First-principles data

At the DD-PBE0 on HSE06 geometries level, a pair made of N incorporated on the C sublattice and a Si vacancy in 3C-silicon carbide (3C polytype, -1 charge state, S = 1, approximately C_3v symmetry) (remark: such values missed their lab check; not corrected for spin contamination) shows a spin-spin contribution to the zero-field splitting D of 1874 MHz and an absolute value of the rhombic ZFS parameter E (spin-spin part) of 0.00 MHz.